tetragonal Cs2RhF4Cl2 (space group I4/mmm, No. 139) by SevenNet-l3i5 (machine-learned potential) → lowest optical phonon at the zone centre (negative if imaginary) -34.11 cm⁻¹